{"formula": "melt-quenched amorphous InGaZnO4 (quench rate 270 K/ps)", "case": "O atom (bonded to 1 In, 2 Ga and 1 Zn; 2.67 Å from the defect) at an O vacancy (charge +2; the missing O was bonded to 2 In, 1 Ga and 1 Zn; nearest metals In at 2.3 Å, Zn at 2.5 Å, In at 3.0 Å, Ga at 3.3 Å and Ga at 3.4 Å)", "xc": "r2SCAN", "remark": "such values missed their lab check; a learned potential made the glass; includes a lasting rearrangement of the glass", "C_Q (e²qQ/h) of ¹⁷O [MHz]": 1.35, "quadrupolar asymmetry parameter η_Q": 0.50}
{"formula": "a-In–Ga–Zn–O with cation ratio In:Ga:Zn = 1:3:2", "case": "Ga atom (neighbours O at 1.86, 1.86 and 1.88 Å; nearest metal Zn at 3.05 Å; 1.71 Å from the defect) with the most spin in its sphere at an O vacancy (charge +1; the missing O was bonded to 1 In, 1 Ga and 1 Zn; nearest metals Ga at 1.7 Å, Zn at 2.0 Å, In at 2.5 Å, Ga at 3.1 Å and In at 3.4 Å)", "xc": "LAK on r2SCAN geometries", "remark": "not checked against measurements; a learned potential made the glass; the isotropic part lacks core polarization; this form is never the stable one in HSE06", "isotropic hyperfine coupling a_iso of gallium-69 [MHz]": 1539, "⁶⁹Ga principal HFCC (smallest in magnitude) [MHz]": 1473, "⁶⁹Ga hyperfine tensor eigenvalue of second-largest magnitude [MHz]": 1474, "largest-magnitude principal value of the ⁶⁹Ga hyperfine tensor [MHz]": 1670}
{"formula": "CH3N(CH2)CH2CN(CH3)CH3(ads) → CH3N(CH)CH2CN(CH3)CH3(ads) + H(ads) on the Ni(111) surface", "xc": "optB88-vdW//rev-vdW-DF2", "remark": "the same calculation in rev-vdW-DF2 missed its lab check", "transition-state energy relative to the adsorbed reactant [eV]": 0.74}
{"formula": "the reaction Al(CH3)Cl2* → AlCl2* + CH3* on Al/Co-terminated CoAl(110)", "xc": "harmonic transition-state theory on RPBE//rev-vdW-DF2", "log10 of the rate constant of the forward reaction in s⁻¹ at 200 °C": 5.6, "log10 of the rate constant of the forward reaction in s⁻¹ at 300 °C": 6.7, "log10 of the rate constant of the forward reaction in s⁻¹ at 400 °C": 7.4, "common logarithm of the rate constant of the back reaction in s⁻¹ per site, at 300 °C and unit coverages": 4.9, "base-10 logarithm of the reactive sticking coefficient at 300 °C": -4.0}